With r²SCAN on HSE06 geometries, we obtain for the (Nb_Zr–O_i) defect complex in monoclinic ZrO2 (P2_1/c, monoclinic) (charge 0, spin 1/2, about C1 symmetry, nucleus: Zr with 8 O at 2.07 to 2.36 Å, 2.12 Å from the atom with the most spin) (remark: this charge is never the stable one) a quadrupole coupling eQVzz/h of ⁹¹Zr of 25.7 MHz and a net spin on the atom (in its Voronoi cell) of -0.016 electrons.
Calculations on Al on Zr's site next to W on Hf's site in HfZrO4 (Pc) (polar orthorhombic phase, Hf and Zr in alternate (001) planes, charge -3, spin 1, about C1 symmetry, nucleus: Zr with 7 O at 2.04 to 2.29 Å, 3.44 Å from the atom with the most spin) with HSE06 (remark: not checked against measurements) yield a quadrupole coupling eQVzz/h of ⁹¹Zr of 18.4 MHz and a field-gradient asymmetry η of 0.28.